Ga3SbAs2 (I-4m2) by LDA (remark: doubtful: the gap is so narrow that the bands may be crossed or inverted) → computed lowest direct bandgap 0.088 eV
Cs2RbAgF4 (Immm) by vdW-DF3-opt2 → m_e* 0.63 m₀
Ba4Mg2PdAuSn4 (Imm2) by PET-OMat-S (machine-learned potential) → softest optical mode frequency at q = 0 (negative if unstable) 40.24 cm⁻¹
CsInBr3 (Imm2), -1.5% biaxial strain in the (001) plane by r2SCAN → softest optical mode frequency at q = 0 (negative if unstable) 23.30 cm⁻¹, average ε_∞ 2.865, zero-frequency electronic refractive index (directional average) 1.693
Ca2AuO2Br (R-3m) by HSE06 → m_e* 0.53 m₀
Ba4Ag (Pm-3m) by HSE06 → volume per atom 60.6 Å3/atom
TlInSeBr6 (I-4) by PBEsol (remark: doubtful: the cell and its end members may not have kept one structure) → energy of mixing ΔE_mix (reference states: Tl2SeBr6 and In2SeBr6, both in space group I4/m) 0.100 meV per atom
cesium hexafluoroaurate (CsAuF6) (R-3m), -1% biaxial strain in the (0001) plane by SCAN+rVV10 → energy difference ΔE with respect to the unstrained lattice 1.330 meV per atom, average in-plane stress (tensile positive) -0.679 GPa
Mg2TiGeO6 (C2/m) by rigid-ion Morse (force field) (remark: without LO-TO splitting) → highest Γ-point phonon frequency 834 cm⁻¹
Sc2GaAlN4 (P4/mmm), at 3 GPa by WC → volume per atom 10.2 Å3/atom
B2 TiRu (Pm-3m), -4.5% uniaxial strain along [111] by OFR2 → density of electronic states g(E) within roughly 0.2 eV on either side of the Fermi level 0.237 states/eV per atom, ⟨v_F⟩ 7.332 10⁵ m/s, energy difference ΔE with respect to the unstrained lattice 25.89 meV per atom, applied uniaxial stress (σ > 0 for tension) -13.11 GPa
Ba2PdCuAl6 (R-3m) by LDA → computed E_g 0.00 eV
Sr4O2SBr2 (C2/m) by PBEsol (remark: without LO-TO splitting) → highest Γ-point phonon frequency 483 cm⁻¹
Li2BaSrSb2 (P-3m1) by PBEsol → directionally averaged hole effective mass (harmonic mean) 0.169 m₀, G_H 26.41 GPa, Young's modulus (Voigt–Reuss–Hill average) 62.98 GPa, C11 78.23 GPa, C12 13.63 GPa
CrAlCl6 (R-3) by mBJ → net magnetic moment μ 0.38 μ_B/atom
TaFeNiAl (F-43m) by PBEsol → net magnetic moment μ 0.26 μ_B/atom
Pb2ZnSn3S6 (C2/m) by PBEsol → E_f -0.49 eV atom⁻¹
Cd2Zn3S3Se2 (Imm2) by optB88-vdW → m_e* 0.10 m₀
Mg6ZrTe8 (Fm-3m) by PBEsol (remark: without LO-TO splitting) → highest Γ-point phonon frequency 273 cm⁻¹
L12 TiIr3, at 2 GPa by PBEsol → density of electronic states g(E) within roughly 0.2 eV on either side of the Fermi level 0.673 states/eV per atom, ⟨v_F⟩ 4.902 10⁵ m/s
Nb2GaAl3 (R-3m), at 9 GPa by PBEsol → volume per atom 14.6 Å3/atom
NaAlSnTe2Se2 (C2) by PET-OMat-S (machine-learned potential) → compression modulus 14 GPa
cadmium cyanamide (CdCN2) (R-3m) by DSH → computed E_g 4.35 eV
Y2RhNi (P4/mmm) by MS-PBEl (remark: doubtful) → density of electronic states g(E) within roughly 0.2 eV on either side of the Fermi level 0.539 states/eV per atom